Calculated properties

W2IrPt (Pmm2) by DFT (r2SCAN) → elastic constant (C44) 187 GPa, elastic constant (C55) 161 GPa, elastic constant (C66) 174 GPa
C4H14Al2N2O10P2 (P21/c) by r²SCAN+rVV10 → electrons per atom (filled shells, N 2p) 3.7, band centre from the valence band top (filled shells, N 2p) -6.38 eV, electrons per atom (filled shells, H 1s) 0.6, band centre from the valence band top (filled shells, H 1s) -5.42 eV, electrons per atom (filled shells, Al 3p) 0.7, band centre from the valence band top (filled shells, Al 3p) -4.47 eV
NaTl(BF4)2 (P-3) by r²SCAN shifted to the HSE06 gap+SOC → refractive index at 589 nm (across c) 1.44, refractive index at 589 nm (along c) 1.45
Zr2Pd9Sn (P4/mmm) by DFT (r2SCAN) → nearest neighbours (Zr–Pd) 2.80 Å, nearest neighbours (Pd–Pd) 2.81 Å, nearest neighbours (Pd–Sn) 2.83 Å